First-principles data

Formula; Space group; Functional; Calculated band gap E_g [eV]
Mg2SiTe4; I-42m; HSE06; 2.36